Computed values

Task: estimate the HSE06 hybrid DFT result for an O atom (bonded to 1 H at 0.96 Å and 1 Si at 1.61 Å with an angle of 120°; 3.3 Å into the amorphous SiO2 from the interface) in a stack of model 4 of the SiO2/Si(001) interface (remark: one small model of the interface).
Answer: ground-state intrinsic atomic orbital charge q_IAO of O -0.84 e

Task: estimate the HSE06 hybrid DFT result for an O atom (bonded to 4 Zr at 2.15 to 2.36 Å; 5.4 Å into the monoclinic ZrO2 from the interface) in a stack of m-ZrO2(001)/a-SiO2 heterostructure (remark: one small model of the interface).
Answer: ground-state intrinsic atomic orbital charge q_IAO of O -0.84 e

Q: What does HSE06 hybrid DFT give for an O atom (bonded to 2 Si at 1.66 Å with an angle of 138°; 1.7 Å from the defect's centre; 0.1 Å into the Si from the Si/SiO2 interface at the channel's lower face) at a Si dangling bond (backed by two Si and one O) (charge 0; spin moment 1 μB; 0.4 Å into the Si from the Si/SiO2 interface at the channel's lower face) in a stack of film of HfO2 on nitrided-SiO2/Si(001) (remark: one small model of the interface)?
A: The ground-state intrinsic atomic orbital charge q_IAO of O is -0.87 e.

Q: What does HSE06 hybrid DFT give for an O atom (bonded to 2 Si at 1.65 to 1.66 Å with an angle of 139°; 2.6 Å from the defect's centre; 2.9 Å into the amorphous SiO2 from the Si0.75Ge0.25/SiO2 interface at the channel's upper face) at an O vacancy (charge 0; 2.2 Å into the amorphous SiO2 from the Si0.75Ge0.25/SiO2 interface at the channel's upper face) in a stack of HfO2/SiO2 on Si0.75Ge0.25(001) strained to Si (remark: one small model of the interface; the alloy is an ordered stand-in)?
A: The ground-state intrinsic atomic orbital charge q_IAO of O is -0.91 e.